Calculations on the (100) surface of RaLi2SiS4 (I-42m) (13.2 Å thick layer) with N12 yield an ionization potential (IP) of 5.63 eV.

Calculations on the (110) surface of Ti2Ag5 (I4/mmm) (4.1 Å film) with WC yield a work function Φ of 3.98 eV.

With DFT (r2SCAN), we obtain for Al3As2Sb (P63mc) a hole effective mass m_h* harmonically averaged over directions of 0.277 m_e.

Calculations on MoW6Ta (Cmmm) with DFT (r2SCAN) yield a near-Fermi-level density of states (DOS, window half-width ≈ 0.4 eV) of 0.376 states/eV per atom.

Calculations on a sheet of HfPt3S8 (C2/m) (2 layers) with DFT (r2SCAN) yield an ionization potential (IP) of 6.36 eV.

With DFT (PBEsol), we obtain for the (10-10) surface of CoRh2 (P-3m1) (4.6 Å thick layer) a net magnetization of 0.72 μB/atom.

Calculations on the (101) surface of AuRbS2 (P4/mbm) (14.5 Å thick layer) with optB88-vdW (remark: doubtful: it includes the strain energy of another functional's geometry) yield a surface energy of 0.74 J/m2.

Calculations on In4Zn3CaN4 (I4mm) with DFT (PBEsol) (remark: doubtful: the cell and its end members may not have kept one structure) yield a formation energy referenced to the P4/nmm phases of CaInN and ZnInN of 106.5 meV/atom.

With HISS, we obtain for the (100) surface of SnCrO4 (I-4m2) (7.6 Å thick layer) (remark: doubtful: this k-mesh is coarse for a metal) a conduction band minimum below the vacuum level of 4.73 eV.

With DFT (r2SCAN), we obtain for SnGaPt4Y4 (P4/m) a near-Fermi-level density of states (DOS, window half-width ≈ 0.4 eV) of 0.545 states/eV per atom.

Calculations on a substitutional Co impurity at the Cr site (CoCr) in L12 Pt3Cr (1-in-8 replacement) with SevenNet-l3i5 (machine-learned potential) yield a substitution energy of 0.62 eV.

With MS-B86bl, we obtain for the (100) surface of RuCeAsO (P4/nmm) (4.1 Å thick layer) a near-Fermi-level density of states (DOS, window half-width ≈ 0.2 eV) of 0.955 states/eV per atom, a spin polarization near the Fermi level of 28.19 % and a maximum local spin moment of 0.510 Bohr magnetons.

Calculations on a substitutional Pd impurity at the Cu site (PdCu) in copper(II) oxide (P42/mmc) (12.5% Pd-doped) with DFT (r2SCAN) yield a near-Fermi-level density of states (DOS, window half-width ≈ 0.4 eV) of 0.546 states/eV per atom.

With DFT (r2SCAN), we obtain for the (100) surface of Cu2Co5 (Immm) (6.2 Å thick layer) a near-Fermi-level density of states (DOS, window half-width ≈ 0.2 eV) of 0.695 states/eV per atom and a maximum local spin moment of 2.112 Bohr magnetons.

With DFT (PBEsol), we obtain for Nb6CN2 (P-31m) a lowest Γ-point phonon frequency excluding acoustic modes (imaginary reported as negative) of 158.0 cm-1.

Calculations on a substitutional Re impurity at the Ag site (ReAg) in silver aluminium telluride (I-42d) (1-in-8 replacement) with r²SCAN+rVV10 (remark: doubtful: it includes the strain energy of another functional's geometry) yield a substitution energy of 4.62 eV.

Calculations on a neutral vacancy on the In sublattice (VIn) (site 4 of 5) in ordered In0.875Ga0.125As0.875Sb0.125 (Cm) (pure-element reservoirs, 32-atom supercell) with DFT (r2SCAN) yield a defect formation energy of 3.48 eV.

Calculations on the (010) surface of KNa2P (Pmmn) (16.0 Å film) with DFT (r2SCAN) yield an ionization potential (IP) of 2.64 eV.

Calculations on the (110) surface of TlLiSe2 (I-42d) (6.3 Å thick layer) with DFT (LDA) yield an ionization potential (IP) of 5.65 eV.

Calculations on the (100) surface of Cr4Ru (I4/m) (12.8 Å film) with HSE12s yield a theoretical bandgap energy of 0.00 eV.

With vdW-DF2, we obtain for IrCs2F2Br4 (C2/m) a maximum local spin moment of 0.654 Bohr magnetons.

Calculations on the (110) surface of Rh4MnHf5 (P4/mmm) (4.5 Å thick layer) with hybrid DFT (HSE06) yield a near-Fermi-level density of states (DOS, window half-width ≈ 0.2 eV) of 0.506 states/eV per atom, a spin polarization near the Fermi level of -16.01 % and a maximum local spin moment of 3.600 Bohr magnetons.

Calculations on PtK2RbO4 (I-4m2) with MACE-MPA-0 (machine-learned potential) (remark: without LO-TO splitting) yield a highest optical phonon frequency at Γ of 674 cm-1.

With revPBE0, we obtain for a substitutional Se impurity at the Te site (SeTe) in CsTe (Pbam) (1-in-16 replacement) a theoretical largest E_g near the Fermi energy of 2.653 eV and a theoretical electronic gap between occupied and empty levels of 2.653 eV.